First-principles data

* Ga2Mn (P4/mmm, #123), double counting: fixed, bands: r2scan, kelvin: 600: r²SCAN+DMFT at 600 K with a fixed double counting magnetic ions' share of the states at the poorer edge of the gap by DMFT, taken as 0 if there is no gap or a wide band sets it 0.00 %, mean lasting moment of the Mn atoms by DMFT 2.53 μB